Simulation summary

formula & symmetry & case & functional & result \\
\hline
bixbyite indium oxide & - & W$_{In}$-Sn$_{In}$ pair & HSE06 & complex binding energy for (Sn$_{In}$-W$_{In}$)$^{••••}$ from Sn$_{In}^{•}$ + W$_{In}^{•••}$ (positive means attraction) -0.99 eV; complex binding energy for (Sn$_{In}$-W$_{In}$)$^{•••}$ from Sn$_{In}^{•}$ + W$_{In}^{•••}$ + e⁻ (positive means attraction) -0.51 eV \\
SrTiSi$_2$O$_7$ & #63 & point defect V$_{O}^{×}$, site 4a at 0 0 0, O-rich & r2SCAN & unrelaxed formation energy E$_f$ 6.59 eV; ΔM$_{net}$ 0.0 Bohr magnetons \\